Simulation summary

Within r2SCAN+rVV10, monoclinic Pb4Ba5Ra3 in Pm, #6 is found to have a volume of 45.7 Å^3/atom. Within an optimally tuned hybrid (PBE-based), orthorhombic silver indium disulfide is found to have a tuned fraction of short-range exact exchange of 26.5 % and a Wannier spread Ω of the orbital used for tuning of 2.14 Å². Within r2SCAN+rVV10, orthorhombic FeTlI3 in Pnma, #62 is found to have a calculated smallest direct band-gap energy Eg,dir of 1.21 eV. In2TeCl6 in Fm-3m was studied in DD-RSH-CAM with spin-orbit coupling, where its calculated DD-RSH-CAM minimum direct gap minus fundamental gap equals 0.18 eV. tetragonal Sn2InAgS6 in I4_1/amd, #141 was studied in r²SCAN, where its density equals 4.68 g cm⁻³, its energy above the lowest-energy combination of other phases equals 10 meV per atom and its cohesive energy Ec equals 3.48 eV atom⁻¹. cubic WMgSrBaO6 in F-43m, #216 was studied in r²SCAN, where its volume equals 12.9 Å^3/atom. Within r2SCAN+D4, monoclinic S4B2Br8 in C2/m, #12 is found to have a density of 3.18 g cm⁻³. Cs4NiO2Br3 in P21/m was studied in r2SCAN+U, where its formation enthalpy equals -1.67 eV atom⁻¹.